First-principles data

1. NaRuO2F2 (P-421m): r2SCAN meta-GGA net magnetization 0.00 μB/atom